Computed values

* VMn<sub>2</sub>AlO<sub>6</sub> [R3, no. 146]: PBE (remark: not the ground state) maximum zone-centre vibrational frequency of the computational cell 632.6 cm⁻¹, maximum atom-resolved spin moment 3.713 Bohr magnetons
* Au<sub>3</sub>Bi (100) surface [Pmmn, no. 59], 9.3 Å slab: RPBE (remark: doubtful: it includes the strain energy of another functional's geometry) surface energy σ 0.45 J m⁻²
* WMoTe4 [Cm], sheet, 1 layer: HSE06@PBE electron affinity 3.21 eV
* Al8AsP7 [P3m1]: SevenNet-l3i5 (machine-learned potential) bulk modulus 83 GPa
* TiTaAl<sub>4</sub> [Amm2, no. 38], W substitutional on Ta, 1-in-6 replacement: PBE substitution energy 0.80 eV
* TiMo<sub>2</sub>PtS<sub>8</sub> [P3m1, no. 156], neutral S on the Mo site (site 1 of 2), 36-atom supercell, referenced to the pure elements: PBE (remark: doubtful: it includes the strain energy of another functional's geometry) energy of formation 6.27 eV
* ordered PtGe<sub>0.5</sub>Si<sub>0.5</sub> [Pmn2<sub>1</sub>, no. 31], Ga substitutional on Ge, dopant: Ga, 12.5%: r2SCAN density of states N(E) averaged over approximately E<sub>F</sub> ± 0.4 eV 0.237 states/eV per atom
* In<sub>2</sub>GaAs<sub>2</sub>Sb (100) surface [Imm2, no. 44], 6.5 Å slab: r2SCAN mean nearest-neighbour distance 2.554 Å, extent of the slab's atomic coordinates along the surface normal 4.889 Å, shortest interatomic distance 2.419 Å
* In<sub>3</sub>Se<sub>2</sub>S [Cm, no. 8]: PBE0@PBE calculated E<sub>gap</sub> 1.83 eV
* ZrSeTe [P-3m1]: PBE+D3(BJ) density of states N(E) averaged over approximately E<sub>F</sub> ± 0.4 eV 0.265 states/eV per atom
* ordered W<sub>0.5</sub>Mo<sub>0.5</sub>GeSi [C2/m, no. 12]: PBEsol density of states N(E) averaged over approximately E<sub>F</sub> ± 0.4 eV 0.186 states/eV per atom
* As<sub>2</sub>Se<sub>3</sub> (diarsenic triselenide) [C2/m, no. 12], 2D sheet, 4 ML: PBE+D3(BJ) mean nearest-neighbour distance 2.531 Å, distance between the outermost atomic planes 25.63 Å, average layer-to-layer distance 6.606 Å
* ordered In<sub>0.4</sub>Ga<sub>0.2</sub>Al<sub>0.4</sub>Sb (100) surface [Imm2, no. 44], 4.5 Å slab: LDA (remark: doubtful: it includes the strain energy of another functional's geometry) surface energy σ 0.51 J m⁻²
* RuCoGeSi [P2<sub>1</sub>, no. 4]: PBEsol unit-cell edge length a 4.620 Å, unit-cell parameter b 4.678 Å, lattice parameter c 4.647 Å, mass density 8.624 g/cc, mean nearest-neighbour distance 2.343 Å, angle between the a and c axes of the conventional cell 91.00 deg
* SnPtTe<sub>4</sub> [P2/m, no. 10]: LDA density of states N(E) averaged over approximately E<sub>F</sub> ± 0.4 eV 0.409 states/eV per atom
* ordered Hg<sub>0.5</sub>Zn<sub>0.5</sub>S [R3m, no. 160]: PBE+D3(BJ) calculated E<sub>gap</sub> 0.32 eV
* NaCrSe<sub>2</sub> (11-20) surface [R-3m, no. 166], 7.6 Å slab: SevenNet-0 (machine-learned potential) surface energy σ 0.54 J m⁻²
* BaH<sub>2</sub> (barium dihydride) [Pnma, no. 62], Sr substitutional on Ba, 1-in-8 replacement: r2SCAN+D3(BJ) (remark: doubtful: it includes the strain energy of another functional's geometry) substitution energy 0.00 eV
* rutile ruthenia (100) surface, 6.7 Å slab: PBEsol work function φ 5.66 eV [measured: RuO2 (P42/mnm): work function 4.9 eV]
* CsTl<sub>3</sub>Sn<sub>2</sub>Cl<sub>12</sub> [P-4m2, no. 115]: r2SCAN+rVV10 (remark: doubtful) hole conductivity effective mass (directional harmonic mean) 1.440 mₑ
* ZrMo<sub>2</sub>S<sub>6</sub> [Cm, no. 8]: GFN1-xTB (tight binding) atomic volume 18.9 Å³/atom
* BeGeAs2 [R3m]: optB88-vdW (remark: doubtful: it includes the strain energy of another functional's geometry) ΔH<sub>f</sub> -0.15 eV per atom
* HfZrO4 [Pc], (010) surface, 15.1 Å film: PBEsol electron affinity 3.57 eV
* ilmenite-type lithium metatantalate (11-20) surface [R-3, no. 148], 10.5 Å slab: PBE electron affinity 2.93 eV